tetragonal SnPb3Se3Te in No. 99, (110) facet, 6.3-Å-thick slab
functional: WC
electron affinity: 3.2 eV